Simulation summary

Compound & Space group & Case & Theory & Remark & ¹⁷⁷Hf Fermi contact hyperfine interaction [MHz] & Dipolar ¹⁷⁷Hf hyperfine coupling constant T (A∥ = a$_{iso}$ + 2T) [MHz] \\
\hline
HfO$_2$ & Pca2$_1$ & Ti–vacancy defect pair (Ti$_\text{Hf}$–V$_\text{O}$), charge +1, spin 1/2, on the O site with 4 Hf at a mean 2.18 Å, about C1 symmetry, nucleus: Hf with 7 O at 2.03 to 2.26 Å, 3.36 Å from the atom with the most spin & HSE06 & hardly checked against measurements for such a metal; the electron may be partly the host's own; the isotropic part lacks core polarization & 10.5 & -0.31 \\